Task: estimate the RPBE on rescaled rev-vdW-DF2 geometries result for Br substituting for one Si atom 5.4 Å below the Si-terminated (021) surface of TiSi<sub>2</sub> in the C49 structure (axes a < c < b) (remark: the same calculation in rev-vdW-DF2 missed its lab check on pure metals; the real surface would probably be partly covered by its own adatoms).
Answer: formation energy of substitutional Br on the Si site relative to HBr(g) − 1/2 H<sub>2</sub>(g) and Si(s) 3.45 eV

Q: What does RPBE on rescaled rev-vdW-DF2 geometries give for Pt in place of one Ru atom 2.3 Å below the Ru(10-11) surface (remark: the same calculation in rev-vdW-DF2 missed its lab check on pure metals)?
A: The Pt_Ru defect formation energy with chemical potentials from solid Pt and solid Ru is 0.29 eV and the energy of segregation from the corresponding site 4.4 Å deep to this site (negative if favorable) is 0.31 eV.

Task: estimate the RPBE on rescaled rev-vdW-DF2 geometries result for Sc in place of one Si atom in the top plane of the Co/Si-terminated CoSi2(110) surface (remark: the same calculation in rev-vdW-DF2 missed its lab check on pure metals).
Answer: Sc_Si defect formation energy with chemical potentials from solid Sc and solid Si -0.56 eV and energy of segregation from the corresponding site 3.8 Å deep to this site (negative if favorable) -0.87 eV

Task: estimate the r2SCAN+rVV10 on rescaled rev-vdW-DF2 geometries result for one titanium atom incorporated on the nickel sublattice of NiAl at 4.3 Å below the aluminum-terminated (100) face (remark: the same calculation in rev-vdW-DF2 missed its lab check on pure metals; the clean slab may be magnetic).
Answer: incorporation energy of Ti in place of Ni with respect to crystalline Ti and ferromagnetic crystalline Ni 2.12 eV